Computed values

rev-vdW-DF2 gives atomic O on the Al-terminated NiAl(100) surface (the most weakly bound atom of an adsorbed layer of 10.6 O atoms/nm² (7 per cell), with the others left on the surface, most stable site) (remark: the layer reconstructs the surface, and other reconstructions may be lower; metastable, as a structure with a displaced host atom lies lower) a lowest of the three vibrational frequencies of O (host atoms fixed) of 279 cm-1, a middle of the three vibrational frequencies of O (host atoms fixed) of 470 cm-1 and a ν_max(O) (highest of 3 modes, fixed host) of 562 cm-1.